{"formula": "rutile TiO2", "case": "chromium-for-titanium substitution, net magnetization 0 μB (q = +2), 1 μB (q = +1)", "xc": "HSE06 + one-dimensional multiphonon theory", "remark": "a lower electronic state was found; depends on the cell's size; the host also self-traps holes; other routes probably dominate; such values missed their lab check badly, and real capture can be far faster", "direct MPE hole capture cross section at 300 K (initial charge +1) [cm²]": 2.6e-19, "direct MPE hole capture cross section at 150 K (initial charge +1) [cm²]": 4.4e-20, "direct MPE hole capture cross section at 450 K (initial charge +1) [cm²]": 5.4e-19, "hole capture coefficient Cp at 300 K by direct multiphonon capture, initial charge state +1 [cm³/s]": 1.9e-12, "local Arrhenius activation energy of the cross-section for capturing a hole at charge +1, near 300 K [eV]": 0.06}
{"formula": "the aqueous conversion of [TiO(C3H3O4)(H2O)3]⁺ (distorted octahedral, singlet, ligand bound by 2 carboxyl O, protonated at carboxyl O) to [Ti(C3H3O4)(OH)2(H2O)3]⁺ (octahedral, singlet, ligand bound by 1 carboxyl O, protonated at carboxyl O)", "case": "balanced by liquid water; ligand, in any protonation state: malonate", "xc": "LC-ωPBE-D3(BJ)/SMD//B3LYP-D4 with no outer waters", "remark": "not checked against measurements", "standard Gibbs free energy change at 25 °C [kJ mol⁻¹]": 14.1}
{"formula": "polar o-phase (Pca21) ZrO2 containing uncompensated O vacancies at a site concentration of 3.12%", "case": "(001) film at 0% biaxial strain, Zr32O62 cell, lowest unconstrained path found for polarization reversal in 32 formula units", "xc": "HSE06 on r²SCAN+rVV10 geometries", "calculated E_gap (at the transition state) [eV]": 2.1}
{"formula": "reaction Ti(C6H6)2* → Ti(cyclo[CCHCHCHCHCH])(C6H6)* + H* on Si-terminated C54-TiSi2(111) precovered with 13.2 H per nm²", "case": "slab area 1.82 × 10⁻¹⁴ cm² per cell", "xc": "harmonic transition-state theory on optB88-vdW//rev-vdW-DF2", "remark": "the same calculation in rev-vdW-DF2 missed its lab check on clean surfaces' barriers; the layer has a lower arrangement that the search missed; the surface itself rearranges; counts from the reactant's rearranged layer; the search may have missed a lower arrangement of the layer; may include a further rebuilding of the surface; any barrier to entering the layer is left out; may be too fast, as any rise to the separated fragments isn't counted", "log10(sr) at 300 °C, with sr the reactive sticking coefficient without blocking by the layer": -4.5}